Ge6S2SeTe3 [C2/m] by PET-OMat-S (machine-learned potential) (remark: without LO-TO splitting) → highest zone-center phonon 170 cm⁻¹
IrCuO4 [I41md] by r2SCAN (remark: without LO-TO splitting) → highest zone-center phonon 764 cm⁻¹